First-principles data

Al$_2$S$_3$ (Cc, no. 9) by r²SCAN shifted to the HSE06 gap => n (λ = 589 nm, E at 17° to a) 2.20, refractive index along the b axis at 589 nm 2.21, n (λ = 589 nm, E at 49° to c) 2.23
C$_6$H$_5$ClN$_2$O$_2$ (P$\bar{1}$, no. 2) by r²SCAN+rVV10 shifted to the HSE06 gap => index of refraction at 589 nm along a principal axis tilted 22° from b 1.54, n (λ = 589 nm, E at 31° to c) 2.18, n (λ = 589 nm, E at 34° to a) 2.46